FeNiO2 (P4/mmm) ((001) biaxial strain, ε = -2.25%) was studied in r²SCAN+rVV10, where its net moment equals 1.50 μB/atom.